DFT results

tetragonal rutile vanadium dioxide(101), thickness t = 11.9 Å | HSE03 | computed energy gap 0.00 eV; vs experiment: bulk VO2 (P21/c): band gap = 0.6 eV (298 K)
F18Li6SiSn2 (space group P3) | GGA-PBEsol | computed energy gap 5.55 eV